First-principles data

LiTiPdIn (No. 216) / PBEsol / formation energy from the elements: -0.51 eV atom⁻¹
Pb2Si3 (R-3m) / PBEsol+SOC (remark: doubtful: it includes the strain energy of another functional's geometry) / formation energy from the elements: 0.44 eV atom⁻¹
Ge4Si (C2/m) / PET-OMat-S (machine-learned potential) / formation energy from the elements: 0.01 eV atom⁻¹
GeSiO₄ (No. 82) / r²SCAN / formation energy from the elements: -2.40 eV atom⁻¹
CaPdSn (No. 129) / PBEsol / formation energy from the elements: -0.75 eV atom⁻¹
CaAuZn2Sn (I4mm) / PET-MAD-S 1.6 (machine-learned potential) / formation energy from the elements: -0.45 eV atom⁻¹
SrGaP (No. 156) / PBEsol / formation energy from the elements: -0.71 eV atom⁻¹
Sc₂RuNi (No. 123) / PET-OMat-S (machine-learned potential) / formation energy from the elements: -0.55 eV atom⁻¹
BaZnGa₂Al (No. 119) / PBEsol / formation energy from the elements: -0.39 eV atom⁻¹
TaPd₆Sn (No. 123) / PBEsol / formation energy from the elements: -0.53 eV atom⁻¹
TaW₂MoP₄ (No. 187) / PBEsol / formation energy from the elements: -0.69 eV atom⁻¹
BaSr₂O₃ (No. 164) / PBEsol+D3(BJ) (remark: doubtful: it includes the strain energy of another functional's geometry) / formation energy from the elements: -2.83 eV atom⁻¹
Ga₂AlN₃ (No. 157) / PBEsol / formation energy from the elements: -0.88 eV atom⁻¹
Li₂PbGeS₄ (No. 121) / PET-OMat-S (machine-learned potential) / formation energy from the elements: -0.83 eV atom⁻¹
BeZn4Te5 (I-4m2) / SOGGA / formation energy from the elements: -0.33 eV atom⁻¹
Pb4CdSTe4 (R-3m) / PET-OMat-S (machine-learned potential) / formation energy from the elements: -0.40 eV atom⁻¹
RbZnAs (P-6m2) / HSE06 (remark: doubtful: it includes the strain energy of another functional's geometry) / formation energy from the elements: -0.52 eV atom⁻¹
Li₂Tl₂STe₃ (No. 5) / mBEEF / formation energy from the elements: -0.62 eV atom⁻¹
Hg₄BeS₄Te (No. 44) / PET-MAD-S 1.6 (machine-learned potential) / formation energy from the elements: -0.33 eV atom⁻¹
Hf2SiGeO8 (I-4m2) / mBEEF / formation energy from the elements: -3.15 eV atom⁻¹
La2PtAgZn4 (Amm2) / r²SCAN / formation energy from the elements: -0.53 eV atom⁻¹
Na₃H₂At (No. 139) / PBEsol / formation energy from the elements: -0.53 eV atom⁻¹
La3AuGa2 (P4/mmm) / PBEsol / formation energy from the elements: -0.61 eV atom⁻¹
rock-salt MgSe (Fm-3m) / rVV10 / formation energy from the elements: -1.24 eV atom⁻¹ [lab value: formation enthalpy -272 kJ/mol (NaCl type (B1), 298 K)]